Simulation summary

compound; space group; case; theory; E_strained − E_unstrained [meV/atom]; σ_uniaxial (tensile > 0) [GPa]
MgHgSeTe; R3m; -4.5% uniaxial strain along [1-100]; MACE-MPA-0 (machine-learned potential); 8.170; -1.682